Simulation summary

At the r²SCAN level, Cu29Be3Ge4 [C2/m] shows a calculated energy gap of 0.00 eV.
According to HSE06 with spin-orbit coupling, Mg3W4Se4S4Cl6 [P3, no. 143] has a difference between the direct and fundamental band gaps (HSE06+SOC) of 0.00 eV and a spin–orbit lowering of the HSE06 gap E_g of 0.33 eV.
According to r²SCAN, NiIrGe2 [Pmn21, no. 31] has a calculated energy gap of 0.00 eV.
At the r2SCAN+rVV10 level, the Sc5Bi4Te(0 0 1) surface [I4/m, no. 87] shows a specific surface energy of 0.62 J m-2.
At the r²SCAN level, Ni3GeTe2 [R3m, no. 160] (spin polarization neglected) shows an enthalpy of formation of -0.25 eV atom⁻¹.
According to r²SCAN, BaZr4Tc3Sb [P4/nmm, no. 129] has a magnetic moment of 0.00 μB/atom.
According to PBEsol, Sr3GeO5 [Pa-3, no. 205] has a density ρ of 5.07 g/cm^3 and a formation energy ΔE_cp relative to the most competing phases of 24 meV atom⁻¹.
At the RPBE level, the ScCoSi(0 0 1) surface [P4/nmm, no. 129] shows a non-dissociative N2 adsorption energy with the RPBE functional of -0.31 eV.
According to r2SCAN, with faces that a learned potential relaxed and DFT didn't, MnIrTe4 [P-3m1] has a formation energy of a 5 nm nanoparticle from MLIP-relaxed slabs (no DFT relaxation) of -0.226 eV atom⁻¹.
According to revTPSS, Ti3PtAuC2 [P2/m] has an average volume per atom of 12.8 Å^3/atom.
According to HSE06, Mg6Zn14MoTe3O32 [C2] has an average volume per atom of 11.1 Å^3/atom.
At the HSE06 level, Li4MgO3 [Ibca] shows an average volume per atom of 9.1 Å^3/atom.
According to r2SCAN+rVV10, Mg6ZnAlSbTe7 [Pm] has an average volume per atom of 32.1 Å^3/atom.
According to r²SCAN, AcZr2N3 [Immm, no. 71] has an average volume per atom of 15.2 Å^3/atom.
According to r2SCAN+rVV10, the (110) surface of Rh3PdIn4 [Im-3m] has a specific surface energy of 1.31 J m-2.
At the r2SCAN+rVV10 level, the Mg4In3Al5S16(1 0 0) surface [P-1, no. 2] shows a specific surface energy of 0.64 J m-2.